DFT results

r2SCAN gives FeRu2Al3 [Cmmm] a highest magnetic moment on any atom of 2.44 μ_B, a saturation magnetization of 0.00 T, a Fermi-level spin polarization magnitude of 0.00 % and an energetic preference for ferromagnetism over the lowest-lying alternative ordering of -19 meV per magnetic atom.
r2SCAN+U gives orthorhombic Y7AlW8O32 [Fmmm] (remark: the magnetic order is undecided) a highest magnetic moment on any atom of 0.44 μ_B, a saturation magnetization of 0.08 T and an energetic preference for ferromagnetism over the lowest-lying alternative ordering of -1 meV per magnetic atom.
r2SCAN predicts that trigonal Ti8C7 [P-3m1] (remark: the magnetic order is undecided) has a highest magnetic moment on any atom of 0.26 μ_B, a saturation magnetization of 0.08 T, a Fermi-level spin polarization magnitude of 3 % and an energetic preference for ferromagnetism over the lowest-lying alternative ordering of 0.0 meV per magnetic atom.
r2SCAN predicts that tetragonal Fe2IrAl2 [I4/mmm] has a highest magnetic moment on any atom of 2.56 μ_B, a saturation magnetization of 0.86 T, a Fermi-level spin polarization magnitude of 53 % and an energetic preference for ferromagnetism over the lowest-lying alternative ordering of 8 meV per magnetic atom.
r2SCAN+rVV10 gives Rb5Ce2GdS8 [C2/m] (remark: the magnetic order is undecided) a highest magnetic moment on any atom of 6.98 μ_B, a saturation magnetization of 0.17 T and an energetic preference for ferromagnetism over the lowest-lying alternative ordering of 0.0 meV per magnetic atom.
r2SCAN+U+rVV10 gives triclinic Ni3Mo4O15 [P-1] a highest magnetic moment on any atom of 1.69 μ_B, a saturation magnetization of 0.00 T and an energetic preference for ferromagnetism over the lowest-lying alternative ordering of -6 meV per magnetic atom.
r2SCAN gives tetragonal NaSr2Co8Al8 [P4/mmm] a highest magnetic moment on any atom of 0.78 μ_B, a saturation magnetization of 0.00 T, a Fermi-level spin polarization magnitude of 0.00 % and an energetic preference for ferromagnetism over the lowest-lying alternative ordering of -13 meV per magnetic atom.
r2SCAN gives WFe2Be [Fm-3m] (remark: the magnetic order is undecided) a highest magnetic moment on any atom of 2.01 μ_B, a saturation magnetization of 0.00 T, a Fermi-level spin polarization magnitude of 0.00 % and an energetic preference for ferromagnetism over the lowest-lying alternative ordering of -3 meV per magnetic atom.
r2SCAN predicts that trigonal Ag2CrO2 [P-3m1] has a highest magnetic moment on any atom of 2.30 μ_B, a saturation magnetization of 0.49 T, a Fermi-level spin polarization magnitude of 84 % and an energetic preference for ferromagnetism over the lowest-lying alternative ordering of 5 meV per magnetic atom.
r2SCAN gives Mn3Rh4PdAgIn3 [P4/nmm] a highest magnetic moment on any atom of 4.09 μ_B, a saturation magnetization of 0.84 T and a Fermi-level spin polarization magnitude of 3 %.
r2SCAN predicts that monoclinic Ag7(SeO4)4 [Pm] (remark: the magnetic order is undecided) has a highest magnetic moment on any atom of 0.21 μ_B, a saturation magnetization of 0.03 T, a Fermi-level spin polarization magnitude of 77 % and an energetic preference for ferromagnetism over the lowest-lying alternative ordering of 0.0 meV per magnetic atom.
r2SCAN gives tetragonal Ti6Sn2O [I4/mmm] a highest magnetic moment on any atom of 0.50 μ_B, a saturation magnetization of 0.00 T, a Fermi-level spin polarization magnitude of 0.00 % and an energetic preference for ferromagnetism over the lowest-lying alternative ordering of -23 meV per magnetic atom.
r2SCAN gives tetragonal V7Mn6Fe2 [P4/mmm] a highest magnetic moment on any atom of 2.83 μ_B, a saturation magnetization of 0.27 T and a Fermi-level spin polarization magnitude of 1 %.
r2SCAN gives monoclinic V3O [C2/m] a highest magnetic moment on any atom of 0.74 μ_B, a saturation magnetization of 0.00 T, a Fermi-level spin polarization magnitude of 0.00 % and an energetic preference for ferromagnetism over the lowest-lying alternative ordering of -5 meV per magnetic atom.
r2SCAN+U+rVV10 gives rhombohedral Ag2Mn(CO3)2 [R-3] a highest magnetic moment on any atom of 4.27 μ_B, a saturation magnetization of 0.00 T and an energetic preference for ferromagnetism over the lowest-lying alternative ordering of -6 meV per magnetic atom.
HSE06 predicts that tetragonal OsW11O36 [P4mm] (remark: the magnetic order is undecided) has a highest magnetic moment on any atom of 0.64 μ_B and a saturation magnetization of 0.04 T.